Computed values

Q: What does RPBE ΔSCF on r²SCAN+rVV10 geometries give for a Cl atom (bonded to Al and 2 Ni of the surface) of reacted PCl3 (split into P (on Al and Ni) and 3 × Cl (on Al and Ni)) on bare, unpassivated (110) NiAl (adsorbed at a surface density of 1.08 × 10¹⁴ per cm²) (remark: its lab check passed, but had no case like this; other products may be lower)?
A: The core-level Cl 2p3/2 binding energy (from the Fermi level, calibrated to one measured line) is 198.97 eV.